Simulation summary

t-zirconia(100), 9.1 Å film by HSEsol => valence band maximum below the vacuum level 6.1 eV
SnBiSbTe4 (space group R3m, #160), two-dimensional structure, 1 layer by DFT-LDA => valence band maximum below the vacuum level 5.1 eV
4H-gallium selenide, two-dimensional structure, 4 layers by DFT-LDA (remark: doubtful) => valence band maximum below the vacuum level 5.5 eV; vs observed: GaSe (phase not stated): ionisation energy = 5.4 eV
HfZrO4 (HZO) (space group I41/a, #88), (110) face, 3.6 Å film by HSE06@PBE => valence band maximum below the vacuum level 7.3 eV
Ga2NAs(11-20) (space group R3m, #160), 7.2 Å film by PBE+D3(BJ) => valence band maximum below the vacuum level 4.5 eV
LaSiGeTaO8 (space group I-4m2), (100) surface, 3.5 Å film by GGA-PBE => valence band maximum below the vacuum level 6.7 eV
SiSSe, two-dimensional structure by GGA-PBE (remark: doubtful) => valence band maximum below the vacuum level 6.0 eV
NaLiCl2(110) (space group P4/mmm, #123), 8.1 Å film by GGA-PBE => valence band maximum below the vacuum level 6.7 eV
In2AlP2Sb(010) (space group Imm2, #44), 10.7 Å film by r2SCAN+D4 => valence band maximum below the vacuum level 4.8 eV
Cd2ZnSSe2(100) (space group I-4m2, #119), 4.2 Å film by r2SCAN+D3(BJ) => valence band maximum below the vacuum level 5.9 eV
SnGeCr2Te6, two-dimensional structure by PW91 (remark: doubtful) => valence band maximum below the vacuum level 4.7 eV
Pb4S2SeTe(100) (space group C2/m, #12), 21.1 Å film by HSE06@PBE => valence band maximum below the vacuum level 5.4 eV
Sn2SeS3, S_Sn^0 defect (next to 4 S and 2 Se) in a sheet, 36-atom cell by GGA-PBE => valence band maximum below the vacuum level 6.5 eV
C (carbon) (space group R-3, #148), (10-11) face, 7.1 Å film, hydrogen-capped by GGA-PBEsol => valence band maximum below the vacuum level 4.1 eV
LaLuO3 (lanthanum lutetium oxide) (space group P21/m, #11), (001) face, 13.3 Å film by GGA-PBE => valence band maximum below the vacuum level 4.0 eV
In3P2Sb(11-20) (space group P3m1, #156), 4.3 Å film by DFT-LDA => valence band maximum below the vacuum level 5.3 eV